{"formula": "RhSn2", "sg": "Fm-3m", "case": "(110) surface, 11.2 Å film", "xc": "r²SCAN+SOC", "calculated bandgap energy [eV]": 0.00, "expt.": "bulk RhSn2 (C16, I4/mcm): band gap 0 eV (a metal, no gap)"}
{"formula": "RbBeCl3", "sg": "Cmc21", "case": "(010) surface, 6.9 Å film", "xc": "HSE12s", "calculated minimum vertical band gap [eV]": 6.597}
{"formula": "Ta₂W₄CN₅", "sg": "P3m1, no. 156", "case": "neutral tungsten monovacancy (site 1 of 4), pure-element reservoirs, 48-atom supercell", "xc": "DFT-HSE06", "remark": "doubtful: it includes the strain energy of another functional's geometry", "ΔE_f [eV]": 1.03}
{"formula": "Pt₂Si", "sg": "P31m, no. 157", "case": "lithium incorporated on the silicon sublattice (9-fold site), on 1 of 9 sublattice sites", "xc": "DFT-r2SCAN", "ΔE_sub [eV]": 1.06}
{"formula": "Nb₂Pd₉Sb", "sg": "P4/mmm, no. 123", "case": "neutral carbon in an interstitial position, 24-atom supercell", "xc": "DFT-r2SCAN", "average DOS within approximately ±0.4 eV of the Fermi level [states/eV per atom]": 0.594}
{"formula": "tavorite-type HFeSO5", "sg": "C2/c", "xc": "DFT-r2SCAN", "remark": "not the ground state", "maximum atom-resolved spin moment [μ_B]": 4.127, "expt.": "HFeSO5 (Pnma): ordered moment 4.55 μB (for Fe, 4.2 K, neutron powder diffraction)"}
{"formula": "CdZn5S4Te2", "sg": "P3m1", "xc": "DSH", "calculated widest band gap in the vicinity of the Fermi level [eV]": 1.552, "calculated electronic gap between occupied and empty levels [eV]": 1.552}
{"formula": "BaMg₂Au", "sg": "R3m, no. 160", "case": "palladium incorporated on the gold sublattice, on 1 of 8 sublattice sites", "xc": "DFT-HSE06", "average DOS within approximately ±0.4 eV of the Fermi level [states/eV per atom]": 0.584}